{"compound": "slab of Pca2_1 Hf₀.₅Zr₀.₅O₂(111) in contact on both sides with the (111) surface of short-circuited iridium electrodes", "system": "6 cation planes thick, ordered alloy, fcc Ir strained to fit the film, abrupt single-domain model, polarization counted from cubic fluorite, with 1/2 H added for each outermost cation at its top interface", "method": "RPBE on r2SCAN+rVV10 geometries", "remark": "not checked against measurements", "difference in average electron barrier height of the two interfaces (polarization up minus down) [eV]": -0.17, "net energy change on reversing the polarization from down to up [J/m^2]": 0.05}
{"compound": "polar Pca2_1 Hf₀.₅Zr₀.₅O₂(001) slab between the Ti faces of two TiN(111) electrodes shorted together", "system": "8 cation planes thick, ordered alloy, rock-salt TiN strained to fit the film, abrupt single-domain model, polarization counted from cubic fluorite, with Ta in place of the metal of the electrode's first plane at its top interface", "method": "RPBE on r2SCAN+rVV10 geometries", "remark": "not checked against measurements", "difference in average electron barrier height of the two interfaces (polarization up minus down) [eV]": 0.40, "net energy change on reversing the polarization from down to up [J/m^2]": -0.34}
{"compound": "Mo/o-Hf₀.₅Zr₀.₅O₂/Mo stack in short circuit ((001)-oriented Pca2_1 film, (110)-oriented metal)", "system": "8 cation planes thick, ordered alloy, bcc Mo strained to fit the film, abrupt single-domain model, polarization counted from cubic fluorite, with Mo in place of all the outermost cations and 1 O added for each outermost cation at its top interface", "method": "PBEsol on r2SCAN+rVV10 geometries", "remark": "not checked against measurements; sensitive to spin", "difference in average electron barrier height of the two interfaces (polarization up minus down) [eV]": -0.06}
{"compound": "ferroelectric orthorhombic (Pca2_1) Hf₀.₅Zr₀.₅O₂(001) sandwiched between short-circuited Si-terminated CoSi₂(001) electrodes", "system": "8 cation planes thick, ordered alloy, fluorite-type CoSi2 strained to fit the film, abrupt single-domain model, polarization counted from cubic fluorite, with 1 O removed for each outermost cation at its top interface", "method": "RPBE on r2SCAN+rVV10 geometries", "remark": "not checked against measurements; the electrode is strained by up to 5.1%; electrons in the film probably pin an interface's barrier", "difference in average electron barrier height of the two interfaces (polarization up minus down) [eV]": -0.62}
{"compound": "a shorted capacitor of wurtzite Al0.67Sc0.33N (0001) between Ti-ended TiN(111) electrodes", "system": "8 cation planes thick, ordered alloy with zigzag chains of the rarer cation, rock-salt TiN strained to fit the film, abrupt single-domain model, with Al in place of all the outermost cations at its top interface", "method": "PBEsol on r2SCAN+rVV10 geometries", "remark": "not checked against measurements; the electrode is strained by up to 5.6%", "difference in average electron barrier height of the two interfaces (polarization up minus down) [eV]": -0.12, "net energy change on reversing the polarization from down to up [J/m^2]": 0.14}
{"compound": "Ru/o-ZrO₂/Ru stack in short circuit ((111)-oriented Pca2_1 film, (0001)-oriented metal)", "system": "6 cation planes thick, hcp Ru strained to fit the film, abrupt single-domain model, polarization counted from cubic fluorite, with 1/2 H added for each outermost cation at its top interface", "method": "TASK on r2SCAN+rVV10 geometries", "remark": "not checked against measurements", "difference in average electron barrier height of the two interfaces (polarization up minus down) [eV]": -0.14}
{"compound": "shorted capacitor of wurtzite Al0.67Sc0.33N (0001) on Pt(111) and under Nb-ended NbN(111)", "system": "8 cation planes thick, ordered alloy with zigzag chains of the rarer cation, fcc Pt and rock-salt NbN strained to fit the film, abrupt single-domain model", "method": "TASK on r2SCAN+rVV10 geometries", "remark": "not checked against measurements; the top electrode is strained by up to 5.0%; a band edge is near the Fermi level in r2SCAN+rVV10, so carriers may spill into the film", "difference in average electron barrier height of the two interfaces (polarization up minus down) [eV]": -0.85}
{"compound": "polar Pca2_1 HfO₂(001) slab between the Ti faces of two TiN(111) electrodes shorted together", "system": "8 cation planes thick, rock-salt TiN strained to fit the film, abrupt single-domain model, polarization counted from cubic fluorite, with 1/2 O removed for each outermost cation at its top interface", "method": "PBEsol on r2SCAN+rVV10 geometries", "remark": "not checked against measurements; electrons in the film probably pin an interface's barrier", "difference in average electron barrier height of the two interfaces (polarization up minus down) [eV]": -0.46}
{"compound": "wurtzite-phase Al₀.₆₇Sc₀.₃₃N(0001) layer between two molybdenum (110) contacts held at the same potential", "system": "8 cation planes thick, ordered alloy with zigzag chains of the rarer cation, bcc Mo strained to fit the film, abrupt single-domain model, with 1/3 N removed for each outermost cation at its top interface", "method": "TASK on r2SCAN+rVV10 geometries", "remark": "not checked against measurements", "difference in average electron barrier height of the two interfaces (polarization up minus down) [eV]": -0.09}
{"compound": "Mo/o-HfO₂/Mo stack in short circuit ((001)-oriented Pca2_1 film, (110)-oriented metal)", "system": "8 cation planes thick, bcc Mo strained to fit the film, abrupt single-domain model, polarization counted from cubic fluorite, with 1 O added for each outermost cation at its top interface", "method": "RPBE on r2SCAN+rVV10 geometries", "remark": "not checked against measurements", "difference in average electron barrier height of the two interfaces (polarization up minus down) [eV]": -0.40}
{"compound": "tetragonal PbZr₀.₅Ti₀.₅O₃(001) thin film (space group P4mm) with copper (001) top and bottom electrodes shorted together", "system": "16 cation planes thick, ending in (Zr,Ti)O2 below and PbO above, ordered alloy, fcc Cu strained to fit the film, single domain", "method": "r2SCAN+rVV10", "remark": "not checked against measurements; an interface reacted", "difference in average electron barrier height of the two interfaces (polarization up minus down) [eV]": 0.54, "net energy change on reversing the polarization from down to up [J/m^2]": -0.87, "top-contact voltage for zero energy difference between opposite polarizations, to linear order [V]": 0.54}
{"compound": "W/o-HfO₂/W stack in short circuit ((001)-oriented Pca2_1 film, (110)-oriented metal)", "system": "8 cation planes thick, bcc W strained to fit the film, abrupt single-domain model, polarization counted from cubic fluorite, with 1/2 O added and 1/2 H added for each outermost cation at its top interface", "method": "PBEsol on r2SCAN+rVV10 geometries", "remark": "not checked against measurements", "difference in average electron barrier height of the two interfaces (polarization up minus down) [eV]": -0.22, "net energy change on reversing the polarization from down to up [J/m^2]": 0.05}